* SiS in Cmcm: the single-layer tool (HSE06, on r2SCAN+D4's structure) band gap E_g of an isolated single layer at the HSE06 level 1.34 eV
* WO2F2 in Pmc2_1, No. 26: the single-layer tool (HSE06, on r2SCAN+D4's structure) band gap E_g of an isolated single layer at the HSE06 level 3.83 eV
* Ca3Bi2Te6 in R-3m: the single-layer tool (HSE06, on r2SCAN+rVV10's structure) band gap E_g of an isolated single layer at the HSE06 level 1.93 eV
* Bi2OTe2 in P4/nmm, No. 129: the single-layer tool (HSE06, on r2SCAN+rVV10's structure) band gap E_g of an isolated single layer at the HSE06 level 0.86 eV